DFT results

| Formula | Space group | System | Method | Theoretical band gap [eV] |
|---|---|---|---|---|
| PbAl2ZrO6 | R32 | at 4.5 GPa | HSE06@PBE | 3.53 |